Calculated properties

According to DFT (PBEsol), Ga4 Na1 (space group No. 139) has a resistivity ρ at 300 K of 13.5 μΩ-cm.